DFT results

With PBE, we obtain for SiGe in Pmm2 (+1.6% biaxial strain in the (001) plane) a longest distance from Ge to its first shell of neighbours of 2.497 Å and a strain normal to the (001) plane of -1.142 %.